Simulation summary

- InScN2 in P-4m2, on the lattice of InGaN2: HSE06 calculated minimum direct band gap 3.511 eV
- half-Heusler NaZnAs: r2SCAN calculated minimum direct band gap 0.362 eV
- zinc-blende InP in F-43m, +2% uniaxial strain along [111], other dimensions held: PBEsol calculated minimum direct band gap 0.403 eV; vs expt.: unstrained InP (cubic (-43m), F-43m): band gap = 1.35 eV
- zinc-blende CdTe in F-43m, -1% biaxial strain in the (110) plane: GW (G₀W₀@PBEsol) calculated minimum direct band gap 1.313 eV; vs expt.: unstrained CdTe (zinc blende, F-43m): band gap = 1.5 eV